Calculated properties

NiPt (space group #10) (uniaxial strain ∥ [001]: +2%) was studied in DFT-PBEsol, where its calculated energy gap equals 0.0 eV. When unstrained Pt0.5Ni0.5 (alloy, disordered fcc, Fm-3m) is measured, the band gap is 0 eV (a metal, no gap).